gaseous MnCp(CO)(NH3), name: ammine(carbonyl)(cyclopentadienyl)manganese by ωB97X-D3(BJ) (remark: a ground state's spin is unsure) -> integrated spin density on the CO ligand (Hirshfeld partitioning) -0.15, Hirshfeld spin population of the ammine ligand 0.03